{"compound": "1T-HfS₂", "system": "atomically thin sheet, 1 layer", "method": "PBE0@PBE", "calculated smallest direct gap [eV]": 3.823}
{"compound": "W3Mo4", "space_group": "C2/m", "system": "(001) surface, 15.7 Å film", "method": "EAM (force field)", "surface energy [J/m2]": 2.55}
{"compound": "MgHg₃ZnTe₅", "space_group": "Imm2", "method": "PBEsol", "remark": "doubtful: the gap is so narrow that the bands may be crossed or inverted", "calculated band gap [eV]": 0.06}
{"compound": "PdSeS", "space_group": "Pca2₁", "system": "P_S center, 25% P", "method": "rev-vdW-DF2", "lattice constant a [Å]": 6.020, "lattice constant b [Å]": 6.092, "lattice constant c [Å]": 6.070, "mean distance from the doped site to its 3 nearest neighbours [Å]": 2.378, "change in volume per atom [%]": -8.341}